Crystal	System	Theory	Remark	d_min(P_ads-Ni_surf) [Å]
PH3 adsorbate on a clean NiSi(010) substrate, space group Pnma (No. 62, standard setting), b shortest	molecularly adsorbed at 0.89 per nm²	rev-vdW-DF2	the thin slab distorts; the surface is metastable, as it has a lower form; at best metastable, as a reacted form is lower in r2SCAN+rVV10	2.21